{"formula": "Fe2SiO6", "sg": "P4_2/mnm, #136", "xc": "r2SCAN+U", "mass density [g/cm3]": 4.66, "E_compound − E_competing phases [meV atom⁻¹]": 184}
{"formula": "MnCrS2Cl", "sg": "Pnma", "xc": "r2SCAN", "mass density [g/cm3]": 3.61, "E_compound − E_competing phases [meV atom⁻¹]": 81, "energy of cohesion [eV atom⁻¹]": 3.96}
{"formula": "CsClO3", "sg": "R3m, #160", "xc": "r2SCAN", "mass density [g/cm3]": 3.66, "E_compound − E_competing phases [meV atom⁻¹]": 90, "energy of cohesion [eV atom⁻¹]": 2.93, "experimental value": "density 3.57 g/cm³"}
{"formula": "Ta6Nb4Os2Au3", "sg": "Cmmm, #65", "xc": "r2SCAN", "mass density [g/cm3]": 15.56, "E_compound − E_competing phases [meV atom⁻¹]": 156, "energy of cohesion [eV atom⁻¹]": 6.80, "total DOS at the Fermi energy [per eV per atom]": 0.88}
{"formula": "CaCo3Si2", "sg": "Imma", "xc": "r2SCAN", "mass density [g/cm3]": 5.57, "E_compound − E_competing phases [meV atom⁻¹]": 52, "energy of cohesion [eV atom⁻¹]": 4.67, "total DOS at the Fermi energy [per eV per atom]": 0.42}
{"formula": "Tl4VBr6", "sg": "Im-3m", "xc": "r2SCAN+U+rVV10", "mass density [g/cm3]": 5.66, "E_compound − E_competing phases [meV atom⁻¹]": 80}
{"formula": "MgS2O7", "sg": "C2, #5", "xc": "PBE", "mass density [g/cm3]": 2.64, "energy of cohesion [eV atom⁻¹]": 4.55}
{"formula": "CsNa2Sb", "sg": "Fm-3m, #225", "xc": "r2SCAN+rVV10", "mass density [g/cm3]": 3.90, "E_compound − E_competing phases [meV atom⁻¹]": 35, "energy of cohesion [eV atom⁻¹]": 1.99}